First-principles data

r2SCAN predicts that monoclinic Ni2Cu3Au3 (P2/m) has a volume of 13.5 Å³/atom.